DFT results

According to r2SCAN meta-GGA, Ti substituting for W at the (114)[1-10] symmetric tilt grain boundary in C11b WSi2 (one solute atom per 0.82 nm²) (remark: not checked against measurements) has a segregation energy from a substitutional site in bulk WSi2 (negative if bound) (most stable site) of -0.77 eV.